First-principles data

Crystal & System & Theory & Remark & Quadrupole coupling C_Q of ¹⁷O [MHz] & Field-gradient asymmetry η \\
\hline
underdense amorphous InGaZnO$_{4}$ of density 5.24 g/cm³ & O atom (bonded to 1 In, 1 Ga and 1 Zn; 3.92 Å from the defect) at interstitial H (charge +1; as a hydroxyl; nearest metals Zn at 2.4 Å, In at 2.5 Å, In at 2.7 Å, In at 2.7 Å and Zn at 3.6 Å) & DFT-r2SCAN & such values missed their lab check; a learned potential made the glass & 4.80 & 0.80 \\